First-principles data

According to rev-vdW-DF2, the reaction CH* → C* + H* on Ni(111) (remark: not checked against measurements) has a reaction energy (each species adsorbed separately) of 0.43 eV.
At the rev-vdW-DF2 level, the reaction Ru(dmpd)* + H* → Ru* + Hdmpd* on Ru(0001) (Hdmpd: 2,4-dimethyl-1,3-pentadiene, dmpd: 2,4-dimethylpentadienyl) (remark: this method missed its lab check; the saddle is only one stage's, and another may be higher; DFT didn't follow the whole path) shows an activation barrier from the separately adsorbed reactants of 1.27 eV.
At the B2GP-PLYP-D3(BJ)//ωB97X-D3(BJ) level, the gas-phase dissociative electron attachment e⁻ + SiHClBrI → SiClBrI⁻ + H (remark: not checked against measurements) shows a thermochemical threshold energy at 0 K of 0.56 eV.
At the RPBE//rev-vdW-DF2 level, CH3CHCHC/Rh(111) (remark: the same calculation in rev-vdW-DF2 missed its lab check) shows a formation energy (against CH4(g) and H2(g)) of 4.51 eV.
At the HSE06 level, a bismuth-for-hafnium substitution in monoclinic hafnium oxide (spin magnetic moments of 1 and 0 μB in charge states 0 and -1, respectively) (remark: one charge is never the lowest (negative U); the host also self-traps holes; such energies were too low in their lab check) shows a vertical emission energy if radiative (hole capture at charge -1) of 1.07 eV and a vertical photoionization energy (hole release from charge 0) of 2.91 eV.
According to HISS + one-dimensional multiphonon theory with HSE06 coupling, a silicon-for-nitrogen substitution in α-gallium nitride (spin magnetic moments of 0 and 1 μB in charge states +5 and +4, respectively) (remark: it has rearranged away from the named sites; one charge is never the lowest (negative U); the same atoms are lower as another defect; an unsure charge correction; the carrier changes its orbital on the way; the repulsion is overstated; such values missed their lab check badly, and real capture can be far faster) has a direct multiphonon capture cross-section at 300 K (hole capture at charge +4) of 1.2e-22 cm².
At the r2SCAN level, a Zn atom (bonded to 4 O; 3.62 Å from the defect) at an O vacancy (charge 0; the missing O was bonded to 2 In and 2 Ga; nearest metals Ga at 1.5 Å, Ga at 1.7 Å, In at 2.3 Å, In at 2.4 Å and Ga at 3.4 Å) in non-crystalline In–Ga–Zn oxide with [In]:[Ga]:[Zn] = 4:1:1 (remark: such values missed their lab check; a learned potential made the glass; the structure isn't a minimum in HSE06; the sign means little, as η is near 1) shows a quadrupole coupling C_Q of ⁶⁷Zn of -24.5 MHz and a field-gradient asymmetry η of 0.96.
According to ωB97M-V//ωB97X-D3(BJ), gaseous TiF3(PH3) (name: trifluoro(phosphine)titanium) (remark: not checked against measurements) has an adiabatic ionization energy of 7.48 eV.
At the ωB97M(2)//PBE0-D3(BJ) level, the gas-phase reaction GaMe2(NHEt) → GaHMe2 + HN=CHMe (remark: not checked against measurements) shows an activation enthalpy at 298 K (one step) of 150.7 kJ/mol.
According to r²SCAN-D4//ωB97X-D3(BJ), the gas-phase dissociative ionization e⁻ + V(iPr)Cl3 → VCl3 + iPr⁺ + 2 e⁻ (remark: not checked against measurements) has a thermochemical threshold energy at 0 K of 9.19 eV.
According to r²SCAN+rVV10, SiMe2Cl2 adsorbed on α-cristobalite SiO2(101) with 2.4 OSiMe3 and 2.4 OH per nm² (coverage 0.61 per nm², intact) (remark: one of several forms of this termination) has a deformation energy of the surface of 0.06 eV, a deformation energy of the adsorbate of 0.00 eV, an interaction energy of the deformed adsorbate and surface of -0.48 eV and a nonlocal dispersion term of the adsorption energy of -0.36 eV.
At the PBEsol on HSE06 geometries level, the mean line of the regular O atoms inside the amorphous SiO2 on the channel's lower face in a stack of HfO2/SiO2/Si(001) structure with nitridation of the SiO2 layer (remark: one small model of the interface) shows a standard deviation over atoms of the initial-state O 1s shift of 0.26 eV.
At the HSE06 level, an O vacancy with added Cl near the interface of amorphous HfO2 on amorphous In3GaZn2O8 (0.5 Å into the amorphous In3GaZn2O8 from interface 1) (remark: one site in one model; not checked against measurements) shows a binding energy (positive if bound) relative to a free Cl atom (charge +1 before and after) of 3.71 eV and a binding energy (positive if bound) relative to a free Cl atom (Fermi level at the CBM of amorphous In3GaZn2O8) of 2.60 eV.
At the r2SCAN level, an O atom (bonded to 3 Ga; 3.99 Å from the defect) at interstitial H (charge -1; as a hydroxyl; nearest metals Ga at 2.6 Å, Ga at 2.6 Å, Ga at 2.8 Å, Ga at 2.9 Å and Ga at 3.1 Å) in amorphous Ga2O3 (remark: such values missed their lab check; a learned potential made the glass; metals trap two of the electrons, and in HSE06 such forms are almost never as stable as charge +1; includes a lasting rearrangement of the glass) shows a quadrupole coupling C_Q of ¹⁷O of 4.82 MHz and a field-gradient asymmetry η of 0.33.
At the rev-vdW-DF2 level, P on Se's site in free-standing monolayer 2H-WSe2 (remark: a lower bound, as the guest's own compounds aren't counted; not checked against measurements) shows a formation energy when neutral (W-rich, with P from black P) of 0.66 eV and a formation energy when neutral (Se-rich, with P from black P) of 1.40 eV.
According to rev-vdW-DF2, PFO/Mo(110) (remark: this method missed its lab check) has a formation energy (against H2O(g), PH3(g), HF(g) and H2(g)) of -3.04 eV.
According to r²SCAN+rVV10, a surface Co atom (bonded to 9 Co, and to Ga of the adsorbate; level with the adsorbate-free surface's top heavy atom; one of 3 alike) beside reacted GaEt3 (split into C4H10Ga (on Co) and C2H5 (on Co)) on pristine Co(0001) (adsorbed at an areal density of 1.19/nm²) (remark: other products may be lower) has a shortest bond length Co-Co of 2.39 Å, a longest bond length Co-Co of 2.47 Å and a bond length Co-Ga (to the adsorbate) of 2.68 Å.
According to ωB97M-V//ωB97X-D3(BJ), the gas-phase dissociation Ru(allyl)I⁻ → Ru(allyl)⁻ + I (remark: not checked against measurements; a ground state's spin is unsure; spin-contaminated; lacks the spin-orbit correction) has a dissociation energy at 0 K of 4.79 eV.
According to r²SCAN+rVV10, a single N adatom on Ti(0001) (remark: this method missed its lab check on barriers) has a hopping diffusion barrier in the easiest direction of 0.457 eV.
According to PBEsol, wurtzite AlN co-doped with In (12.5% of cation sites) and La (12.5% of cation sites) (stress-free, Al36In6La6N48 SQS supercell, one configuration) has a static permittivity perpendicular to c (at fixed strain) of 11.63 and a static permittivity along c (at fixed strain) of 14.01.
According to HSE06, monoclinic (P21/c) ZrO2 with Gd on 6.25% and Ce on 3.12% of cation sites and compensating vacancies on 1.56% of O sites (stress-free, Zr29Gd2CeO63 SQS supercell, one configuration) has a mean static permittivity (at fixed strain) of 20.1, a lowest principal static permittivity (at fixed strain) of 17.3, a middle principal static permittivity (at fixed strain) of 20.8 and a highest principal static permittivity (at fixed strain) of 22.2.
According to HSE06 on r²SCAN geometries, an O atom (bonded to 1 In and 2 Zn; 2.73 Å from the defect) at interstitial H (charge -1; as a hydroxyl; nearest metals Ga at 2.4 Å, Zn at 2.4 Å, Ga at 2.6 Å, In at 2.8 Å and Zn at 2.9 Å) in non-crystalline In–Ga–Zn oxide with [In]:[Ga]:[Zn] = 2:2:1 (remark: such values missed their lab check; a learned potential made the glass; it may ionize in a larger cell; metals trap two of the electrons, and in HSE06 such forms are almost never as stable as charge +1) has a quadrupole coupling C_Q of ¹⁷O of 5.37 MHz.
According to HSE06 ΔSCF on r²SCAN+rVV10 geometries, a C atom (bonded to O and 2 C, and to O of the surface) of intact adsorbed hexafluoroacetylacetone (enol) on a-InGaZnO4 with OH coverage of 6.9 nm⁻² (adsorbed at an areal density of 0.86/nm²) (remark: its lab check passed, but had no case like this; one small patch, and a learned potential made the glass; the surface is metastable, as it has a lower form; at best metastable, as a reacted form is lower; a bond of the surface opens) has a core-level C 1s binding energy (from the vacuum level of the adsorbate-free surface, calibrated to one measured line) of 293.74 eV.
At the optB88-vdW//rev-vdW-DF2 level, CHCCHCCH adsorbed on the Al/Co termination of CoAl(110) (remark: the same calculation in rev-vdW-DF2 missed its lab check) shows a formation energy (against CH4(g) and H2(g)) of 5.45 eV.
According to HISS, Pt on Si's site in 4H-SiC (P63mc) (on the hexagonal site of Si, net spin 1 μB at charge +1 and 2 μB at charge 0) (remark: the spin is unsure; from an extrapolated curve; such barriers missed their lab check, and real ones can be far lower) has a classical capture barrier from the configuration-coordinate curves (hole capture at charge 0) of 0.90 eV.
At the PBEsol on r²SCAN geometries level, the C recoil in C (carbon) (Fd-3m, No. 227) (PKA coordinated by 4 C, 184-atom supercell, 0 K, recoil direction [-1 0.19 0], 47° from the direction to a bonded neighbor, impact parameter 0.7 Å with the C atom 3.5 Å ahead, single trajectory, PKA energy 35.7 eV) (remark: not checked against measurements; run without spin, though a magnetic state lies lower) shows an energy stored in the relaxed damage of 17.88 eV.
According to r²SCAN+rVV10, the band of the antisymmetric C-H stretch of CH3 bonded to Si (the higher in wavenumber of 2 such; 3 modes per cell) at the reacting site after the step SiMe3(NMe2) → SiMe3* + NMe2* on bare α-Al2O3(0001) (1.4 nm² cell) (remark: such values missed their lab check in r2SCAN+rVV10; the product may have lower forms) has a harmonic wavenumber of the band's lowest mode of 3144 cm-1 and a harmonic wavenumber of the band's highest mode of 3157 cm-1.
At the r²SCAN ΔSCF level, an O atom (neighbours Zn at 1.96 Å (which has 4 O), Zn at 2.02 Å (4 O), In at 2.26 Å (5 O), In at 2.27 Å (6 O); 2.52 Å from the defect) at an O vacancy (charge +2; the missing O was bonded to 2 In and 1 Zn; nearest metals In at 2.1 Å, Zn at 2.2 Å, In at 2.3 Å, Zn at 2.9 Å and In at 2.9 Å) in amorphous In-Zn-O with In:Zn = 1:1 (remark: not checked against measurements; a learned potential made the glass; without the cell's charged background, about 0.2 eV higher per unit of positive charge) shows a core-level O 1s binding-energy shift (relative to its element's mean in the defect-free film) of 0.34 eV.
At the r²SCAN ΔSCF on HSE06 geometries level, an N atom (bonded to 3 Si at 1.61 to 1.72 Å; 3.4 Å from the defect's centre; 5.6 Å into the amorphous Si3N4 from the interface at the N face (000-1) of Al0.25Ga0.75N) at an N vacancy (charge -1; 3.4 Å into the amorphous Si3N4 from the interface at the metal face (0001) of Al0.25Ga0.75N) in a stack of polar-oriented Al0.25Ga0.75N with Si3N4 overlayers (remark: atoms' shifts narrowly missed their lab check; one small model of the interface) shows a core-level N 1s binding-energy shift (relative to the same atom without the defect) of -0.86 eV.
According to rev-vdW-DF2, H2 adsorbed on the W(110)(2×1)-O surface with O in threefold hollows at 1/2 ML (not dissociated, surface concentration 0.88E14 cm-2) (remark: not checked against measurements; at best metastable, as a reacted form is lower in r2SCAN+rVV10) has an adsorption energy (negative if bound) of -0.06 eV.
According to B2GP-PLYP-D3(BJ)//ωB97X-D3(BJ), the gas-phase dissociative ionization e⁻ + Ni(MeCp)(allyl) → Ni(allyl) + MeCp⁺ + 2 e⁻ (remark: not checked against measurements; a ground state's spin is unsure) has a thermochemical threshold energy at 0 K of 12.19 eV.
At the scalar-relativistic PBE0 level, a two-atom system of uncharged Na and Re in free space (lowest state found, referenced to the free atoms) (remark: not checked against measurements; lacks spin-orbit coupling, which matters here) shows an interaction energy (1.5 Å apart) of 12.97 eV, an interaction energy (1.6 Å apart) of 9.207 eV, an interaction energy (1.8 Å apart) of 4.693 eV, an interaction energy (2 Å apart) of 2.236 eV, an interaction energy (2.2 Å apart) of 0.930 eV and an interaction energy (2.4 Å apart) of 0.261 eV.